First-principles data

Q: What does HSE06 give for the nitrogen vacancy complexed with scandium incorporated on the gallium sublattice in α-gallium mononitride (spin state with total moment 0 μB for defect charge +1 and 1 μB for defect charge 0) (remark: such values missed their lab check)?
A: The Franck–Condon energy E_FC in final charge state +1, from the ground-state geometry of initial charge state 0 is 0.65 eV, the dimensionless Huang–Rhys coupling constant S for the defect relaxing in charge state +1 from its charge 0 geometry is 20, the ħω_eff, charge state q = +1, along the +1/0 configuration coordinate is 28 meV, the Franck–Condon energy E_FC in final charge state 0, from the ground-state geometry of initial charge state +1 is 0.64 eV, the dimensionless Huang–Rhys coupling constant S for the defect relaxing in charge state 0 from its charge +1 geometry is 19 and the ħω_eff, charge state q = 0, along the +1/0 configuration coordinate is 29 meV.